formula; case; functional; remark; result
(100) silicon substrate, originally bare with buckled dimers in a p(2×2) pattern, that has taken up 5.1 × 10¹⁴ F atoms cm⁻²; recoil ejection of F from the surface, topmost F, bonded to 1 surface Si atom, initial velocity along the outward normal, 1.18 nm² supercell, T = 0 K; r2SCAN molecular dynamics; "this method missed its lab check on differences between elements' cohesive energies; from the kinematics of one elastic head-on hit from behind, so not a sputtering threshold"; "incident He ion energy Ei at which T_max reaches the recoil threshold 11.8 eV; incident Ne ion energy Ei at which T_max reaches the recoil threshold 6.79 eV; incident Ar ion energy Ei at which T_max reaches the recoil threshold 7.77 eV; incident Kr ion energy Ei at which T_max reaches the recoil threshold 11.3 eV; incident Xe ion energy Ei at which T_max reaches the recoil threshold 15.4 eV; knock-on threshold (incident electron energy) 55.7 keV"
amorphous SiO2 with 4.1 OH per nm²; "reaction O-[C5H13O2Si]* + Ru(EtCp)(dmpd) → O-Ru(EtCp)* + [C5H13O2Si]dmpd (Ru(EtCp)(dmpd) = (2,4-dimethylpentadienyl)(ethylcyclopentadienyl)ruthenium) at a full inhibitor layer of trimethoxy(propyl)silane (bound by Si(nPr)(OMe)3 + H* → SiC5H13O2* + CH4O; 2.8 per nm²), 1.45 nm² cell, gas at 10 Pa"; transition-state theory on ωB97M-V//r2SCAN+rVV10; "not checked against measurements; a structure isn't fully relaxed; from a constrained structure, not a true saddle; one patch of a glass that a learned potential made; the slab has a lower form; with estimated vibrations"; log10(k/s⁻¹) from the adsorbed state at 250 °C -39.7